Simulation summary

Within r2SCAN+rVV10, orthorhombic Na2BeS2 (Ibam) is found to have a theoretical energy gap of 4.29 eV.
Within r2SCAN, triclinic Se8IBr (P1) is found to have an optical dielectric constant of 7.96.
orthorhombic Ba2Sr(O2)3 (Immm) was studied in HSE06, where its theoretical energy gap equals 3.90 eV.
orthorhombic La2RhO4 (Cmce) was studied in r2SCAN (remark: the magnetic order is undecided), where its max. atomic moment equals 0.64 μB, its μ_0M equals 0.11 T and its lowest energy among non-FM spin configurations, referenced to FM equals 0.0 meV per magnetic atom.